Simulation summary

crystal & space group & case & theory & remark & result & measured \\
\hline
TiIrO4 & Cmmm & (100) surface, 6.4 Å film & DFT (PBEsol) & - & electronic density of states near the Fermi level (within about 0.2 eV) 0.495 states/eV per atom & - \\
hexagonal MoSiC$_{2}$(11-20) slab & P6$_{3}$mc & film thickness 4.7 Å & PET-OMat-S (machine-learned potential) & - & surface energy σ 1.88 J m-2 & - \\
hexagonal ordered InSe$_{0.5}$S$_{0.5}$ & P6$_{3}$mc & two-dimensional structure, 3-layer & LAK & doubtful & ionization potential 6.31 eV & - \\
NiPO3 & C2/m & sheet, 2 layers & HSEsol & not the ground state; doubtful: the step to a band edge, which was taken from another method's bands, may not hold here & ionization potential 8.36 eV & - \\
trigonal Hg$_{2}$ZnS$_{2}$Se & P3m1 & neutral mercury-on-zinc antisite defect, 24 atoms/cell & DFT (PBE) & - & average outward breathing displacement of the defect's nearest neighbours 0.163 Å; maximum atomic displacement in the host lattice 0.213 Å & - \\
Au2Ag & Immm & - & DFT (PBEsol) & - & calculated band gap 0.00 eV & - \\
orthorhombic VTaS$_{4}$ & Cmmm & - & DFT (PBE) & - & electronic density of states near the Fermi level (within about 0.4 eV) 0.611 states/eV per atom; spin polarization ratio near the Fermi energy 21.70 %; maximum local spin moment 0.686 Bohr magnetons & - \\
anti-CdCl2-type Y$_{2}$C(11-20) slab & - & film thickness 3.6 Å & DFT (PBE) & - & ⟨d$_{NN}$⟩ 2.228 Å; slab thickness between the outermost nuclei 1.925 Å; shortest nearest-neighbor distance 2.228 Å & - \\
rock-salt AlN(110) slab & - & film thickness 4.3 Å & PBE+D4 & doubtful: it includes the strain energy of another functional's geometry & surface energy σ 4.09 J m-2 & - \\
hexagonal KSr$_{2}$AsI$_{2}$(11-20) slab & P-6m2 & film thickness 6.7 Å & DFT (PBEsol) & - & calculated minimum direct band gap 0.308 eV & - \\
rutile TiO2 & P42/mnm & (110) surface, 13.1 Å film & RPBE & - & surface energy σ 0.23 J m-2 & TiO2 (rutile, P42/mnm): mean surface energy = 2.2 J/m² (anhydrous surface) \\
rhombohedral ordered Ga$_{0.5}$Al$_{0.5}$P & R3m & - & DFT (PBEsol) & - & lattice parameter a 3.858 Å; c lattice constant 18.90 Å; density ρ 3.245 g/cc; ⟨d$_{NN}$⟩ 2.361 Å; mean bond length at the Ga site for 4-fold coordination 2.362 Å & - \\
tetragonal ordered Cs$_{0.25}$K$_{0.25}$Na$_{0.5}$ & P4/mmm & - & DFT (PBE) & - & volume 62.6 A^3/atom & - \\
orthorhombic ZrTa$_{2}$Au & Ama2 & - & DFT (PBEsol) & - & electronic density of states near the Fermi level (within about 0.4 eV) 0.792 states/eV per atom; alloy formation enthalpy from the Pm-3n parent compounds Zr$_{3}$Au and Ta$_{3}$Au 5.867 meV/atom & - \\
rhombohedral Ag$_{3}$Al$_{4}$ & R3m & - & DFT (PBE) & - & calculated band gap 0.00 eV & - \\
TiPtSiGe & Pmn21 & - & DFT-LDA & doubtful: it includes the strain energy of another functional's geometry & ΔH$_{f}$ -0.59 eV per atom & - \\
baddeleyite-type NbNO(010) slab & - & film thickness 10.0 Å & RPBE & doubtful: it includes the strain energy of another functional's geometry & surface energy σ 2.39 J m-2 & - \\
monoclinic HfPtS$_{2}$Te$_{2}$ & Pm & chlorine on the sulfur site (next to 1 Hf and 2 Pt), 1/8 substitution & rev-vdW-DF2 & - & electronic density of states near the Fermi level (within about 0.4 eV) 0.278 states/eV per atom & - \\
CuAu-ordered In$_{0.5}$Al$_{0.5}$As & P-4m2 & at a (001) biaxial strain of +2% & HSE06@PBE & - & calculated largest energy gap near the Fermi level 1.027 eV; calculated energy gap between occupied and unoccupied states 1.027 eV & - \\
wurtzite AlAs & P63mc & (10-10) surface, 7.0 Å film & DFT (PBE) & - & calculated band gap 1.62 eV & bulk AlAs (phase not stated): band gap = 2.2 eV (at 0 or 4 K) \\
GaTeCl & Pnnm & neutral H interstitial, 24-atom cell, from the pure elements & revPBE+D3(BJ) & doubtful: it includes the strain energy of another functional's geometry & formation energy E$_{f}$ 1.76 eV & - \\
orthorhombic CaH$_{2}$(010) slab & - & film thickness 7.1 Å & HSE06@PBE & - & ionization potential 5.21 eV & - \\
Cd3ZnSe4 & P3m1 & As substituting for Se (site 1 of 4), 25% As & DFT (PBEsol) & - & lattice parameter a 4.120 Å; c lattice constant 14.26 Å; mean distance between the dopant and its 4 nearest neighbours 2.625 Å; per-atom volume change ΔV/V$_{0}$ -1.347 % & - \\
monoclinic PtCu$_{3}$Sn$_{4}$ & P2/m & - & r2SCAN+SOC & - & electronic density of states near the Fermi level (within about 0.4 eV) 0.347 states/eV per atom & - \\